Simulation summary

N12 predicts that Lu substituting for Gd in GdVO4 in I41/amd (1 in 6) (remark: doubtful: it includes the strain energy of another functional's geometry) has a substitution energy of 0.1 eV.
r2SCAN predicts that Fr6H2BrF3 in Cm, no. 8 has an energy of formation of -1.8 eV/atom.
BEEF-vdW gives Hf2ZrTiN2 in Amm2, no. 38 a density of states within about 0.4 eV of the Fermi level of 0.481 states/eV per atom.
PBEsol predicts that Sr2IrCo in R3m, no. 160 has a net moment of 0.4 μB/atom.
HSE06 gives a (100) film of SrAu2Al2 (about 9 Å thick (on the ordered crystal's own axes), with Ge for the outermost Al) a work function of 4.0 eV.
DD-r2SCANH predicts that Cl substituting for F in elpasolite-type K2LiFeF6 in Fm-3m (1 in 24) has a theoretical widest gap near the Fermi level of 8.304 eV, a theoretical gap between filled and empty levels of 8.304 eV, a net spin moment of the cell of 20 μB and a largest spin moment on one atom of 4.399 μB.
GAM predicts that a Cd-for-Ag substitution in Y2RuAgC in P4/mmm, no. 123 (1 out of 6) has a density of states within about 0.4 eV of the Fermi level of 0.495 states/eV per atom.
PBEsol gives the (100) surface plane of MgZnSe2 in Pmn2_1, no. 31 (slab thickness = 6.1 Å) a theoretical band gap of 2.3 eV.
SG4 predicts that the (100) surface plane of Pb3CdS4 in Imm2, no. 44 (slab thickness = 10.1 Å) (remark: doubtful: it includes the strain energy of another functional's geometry) has a surface energy of 0.5 J/m2.
PBEsol predicts that the (11-20) surface of Pt2PdGe4 in R-3m (9.9 Å film) has a work function of 4.7 eV.
TM gives a H-for-O substitution in zircon (ZrSiO4) (1 out of 24) (remark: doubtful: it includes the strain energy of another functional's geometry) a substitution energy of 6.5 eV.
PET-OMat-S (machine-learned potential) gives Rh3Ni4 in I4/mmm a volume of 12 Å³/atom.
PBEsol gives a neutral B interstitial in Sc4Rh2CoPd in R-3m (32-atom cell) a density of states within about 0.4 eV of the Fermi level of 0.610 states/eV per atom.
HSE06 predicts that a Ni-for-Al substitution in BaSrPdAl in R3m, no. 160 (1 out of 7) has a substitution energy of 0.8 eV.
r2SCAN gives Hf5In3 in P4/mmm, no. 123 a lattice constant a of 3.115 Å, a lattice constant c of 18.01 Å, a density of 11.76 g/cm³, a mean distance to the nearest neighbour of 3.097 Å and a shortest distance between two atoms of 3.083 Å.
r2SCAN gives the (10-11) surface plane of Y3Se2 in R-3c, no. 167 (slab thickness = 5.7 Å) a density of states within about 0.2 eV of the Fermi level of 0.860 states/eV per atom.